Calculated properties

r²SCAN run on Y2Pd2Pb intermetallic [P4/mbm, tetragonal] finished: imaginary part of the interband dielectric function at 3 eV = 14, imaginary part of the interband dielectric function at 5 eV = 6.2
r2SCAN shifted to the HSE06 gap run on Ra2(NO3)(OH)3 [P-62m, hexagonal] finished: real part of the refractive index at 589 nm with the electric field perpendicular to c = 1.71, RI at 589 nm (along c) = 1.61
r²SCAN run on indium tantalum sulfide (InTa2S4) [Imm2, orthorhombic] finished: unsigned quadrupole coupling constant (QCC) of Ta = 706 MHz, highest pure quadrupole resonance frequency of tantalum = 151 MHz
r²SCAN run on V3AsTe3 [P63/m] finished: second-order elastic constant C11 = 82.2 GPa, second-order elastic constant C12 = 18.2 GPa, second-order elastic constant C13 = 20.6 GPa, second-order elastic constant C33 = 108 GPa, second-order elastic constant C44 = 44.8 GPa
r2SCAN+rVV10 shifted to the HSE06 gap run on ordered Rb0.5Li0.5Cl [Cmcm, orthorhombic] finished: refractive index in the long-wavelength limit = 1.59, optical dielectric constant = 2.52, index of refraction n for 589 nm light = 1.60, double refraction at long wavelengths = 0.009, birefringence at 589 nm = 0.009, Abbe's number = 53
r²SCAN run on Ag3Au8In2 [Cmmm] finished: In 5p PDOS per atom integrated over occupied states = 2.1, In 5p-band center vs. E_F (occupied states) = -3.90 eV
r²SCAN run on Ta2VGa2 intermetallic [P4/mbm, tetragonal] finished: average Bader charge of Ta = 0.77 e, average Bader charge of V = 0.71 e, average Bader charge of Ga = -1.13 e
r2SCAN+U run on potassium lead neptunium chloride (KPbNpCl6) [P-31c, trigonal] finished: depth of the other spin channel's band edge below the valence band maximum = 1.76 eV, spin splitting between the conduction band edges = 0.54 eV